- hydrogen-terminated silicon (110) surface (one H per topmost atom) after replacing 4.8 hydrogen atoms per square nanometer with fluorine, recoil ejection of F from the surface, kick along the outward normal to the F atom, which has 1 F-Si bond to the surface and lies 0.01 Å below the highest atom, 1.25 nm² cell at 0 K: r²SCAN F–Si bond length to the surface before the recoil 1.62 Å, pre-recoil Bader charge QB of the F that receives the kick -0.86 e